{"compound": "Li4ClF3", "space_group": "Pm-3m", "method": "r²SCAN", "highest zone-centre vibration of the computed cell [cm⁻¹]": 637.4}
{"compound": "Ga2AlN2P", "space_group": "Cm", "method": "PBE", "bulk modulus [GPa]": 120}